Zr2MgN3 (Immm)
functional: r2SCAN+rVV10
net magnetization: 0.00 μ_B/atom